Calculated properties

Calculations on VFePt2 [Pmmn, #59] with r2SCAN meta-GGA yield a largest local moment of 3.17 Bohr magnetons, a μ_0M_s of 0.33 T and a magnitude of the spin polarisation of the Fermi-level density of states of 3 %.